{"compound": "Ti3O3N2", "space_group": "Cm", "system": "substitutional manganese on the titanium site (Mn_Ti), 2a site at x = 0.73, y = 0, z = 0.89, in equilibrium with the competing phases the host would decompose into", "method": "r2SCAN with HSE06 band edges", "remark": "further charges may be stable", "formation energy with the Fermi level at midgap [eV]": 1.02}